Simulation summary

Crystal, Symmetry, observed, Functional, Result
Nd₆RhTe₅, "C2/m, no. 12", -, r2SCAN, density 6.98 g/cm³; energy above competing phases -36 meV/atom; states at Fermi level 0.51 per eV per atom
2H-MoS2, P63/mmc, "density = 4.92 g/cm³ (molybdenite), cohesive energy = 5.13 eV per atom (heats of formation)", r2SCAN+rVV10, density 4.90 g/cm³; energy above competing phases -258 meV/atom; cohesive energy 5.04 eV/atom
Cd₈Hg₃ReTe₁₂, "P1, no. 1", -, r2SCAN+rVV10, density 6.53 g/cm³; cohesive energy 2.35 eV/atom
TiPt2Cu, P4/mmm, -, r2SCAN, density 14.52 g/cm³; energy above competing phases 142 meV/atom; cohesive energy 5.67 eV/atom; states at Fermi level 0.92 per eV per atom